{"compound": "antifluorite Mg2Sn", "space_group": "Fm-3m", "system": "+1.5% biaxial strain in the (001) plane", "method": "PBEsol", "average DOS within approximately ±0.2 eV of the Fermi level [states/eV per atom]": 0.091, "E_strain [meV atom⁻¹]": 2.877, "mean in-plane stress (negative in compression) [GPa]": 1.162}
{"compound": "WMoN", "space_group": "R3m", "system": "on the lattice of TaMoN", "method": "PW91", "average DOS within approximately ±0.2 eV of the Fermi level [states/eV per atom]": 0.585, "Fermi-surface average of vF [10⁵ m/s]": 3.876}
{"compound": "trigonal ordered Ta0.5Nb0.5N", "space_group": "No. 164", "method": "r2SCAN", "average DOS within approximately ±0.2 eV of the Fermi level [states/eV per atom]": 0.162, "isotropic shear modulus μ (Hill approximation) [GPa]": 224.4, "isotropic Young's modulus in the Voigt–Reuss–Hill (VRH) scheme [GPa]": 553.6, "elastic modulus C11 [GPa]": 652.6, "elastic modulus C12 [GPa]": 229.6, "elastic modulus C13 [GPa]": 167.9}
{"compound": "tetragonal TiNbTaAl5", "space_group": "No. 123", "method": "revPBE+SOC", "remark": "doubtful", "average DOS within approximately ±0.2 eV of the Fermi level [states/eV per atom]": 0.357}
{"compound": "cubic YZn", "space_group": "No. 221", "system": "at the lattice parameters of YCd", "method": "LDA", "average DOS within approximately ±0.2 eV of the Fermi level [states/eV per atom]": 1.169, "Fermi-surface average of vF [10⁵ m/s]": 3.001}
{"compound": "hexagonal CaCu5", "space_group": "No. 191", "system": "at the lattice parameters of CaPd5", "method": "WC", "average DOS within approximately ±0.2 eV of the Fermi level [states/eV per atom]": 0.422}
{"compound": "hexagonal ZnSe", "space_group": "No. 194", "method": "PBE", "remark": "doubtful", "average DOS within approximately ±0.2 eV of the Fermi level [states/eV per atom]": 0.089}
{"compound": "tetragonal NbSiAs", "space_group": "No. 129", "system": "-1.2% (001) biaxial strain", "method": "LDA", "average DOS within approximately ±0.2 eV of the Fermi level [states/eV per atom]": 0.187}
{"compound": "rhombohedral AlZrCN", "space_group": "No. 160", "method": "PBEsol", "average DOS within approximately ±0.2 eV of the Fermi level [states/eV per atom]": 0.057, "isotropic shear modulus μ (Hill approximation) [GPa]": 102.3, "isotropic Young's modulus in the Voigt–Reuss–Hill (VRH) scheme [GPa]": 266.6, "elastic modulus C11 [GPa]": 452.1, "elastic modulus C12 [GPa]": 133.8, "elastic modulus C13 [GPa]": 101.0}
{"compound": "tetragonal TiZr2N3", "space_group": "No. 139", "method": "r2SCAN", "average DOS within approximately ±0.2 eV of the Fermi level [states/eV per atom]": 0.364}
{"compound": "L12 TiPd3", "system": "uniaxially strained by +1.6% along [001], zero transverse strain", "method": "vdW-DF-cx", "remark": "doubtful", "average DOS within approximately ±0.2 eV of the Fermi level [states/eV per atom]": 0.359}
{"compound": "cubic TiAu2Al", "space_group": "No. 225", "system": "at the lattice parameters of ScAu2Al", "method": "MS2", "average DOS within approximately ±0.2 eV of the Fermi level [states/eV per atom]": 0.463}